First-principles data

Compound, Space group, System, Theory, Result
monoclinic Sc(AsF6)F2, No. 14, -, r²SCAN+rVV10, formation energy per atom -3.0 eV/atom
Ni4Pd3Cu, P4/mmm, (104) surface, DFT (r2SCAN), γ_surf 1.7 J/m2
hexagonal HfFeSi, No. 189, -, DFT (r2SCAN), maximum local moment m_max 2.08 μ_B; J_s 0.00 T; absolute DOS spin polarization at E_F 0.00 %; energy of the lowest non-ferromagnetic order relative to the ferromagnetic state -119 meV per magnetic atom
tetragonal SrMn3HfN5, No. 129, -, DFT (r2SCAN), net magnetic moment μ 0.3 μB per atom
Ti7Mn8Sn5, P4/m, -, DFT (r2SCAN), maximum local moment m_max 3.71 μ_B; J_s 0.66 T; absolute DOS spin polarization at E_F 43 %
rhombohedral ZnTeO3, No. 148, -, r²SCAN+rVV10, net magnetic moment μ 0.0 μB per atom
triclinic Mg6CoFe17O31N, No. 1, -, DFT (r2SCAN), volume per atom 11 Å³/atom
orthorhombic NbCrSn4, No. 22, -, DFT (r2SCAN), volume per atom 22 Å³/atom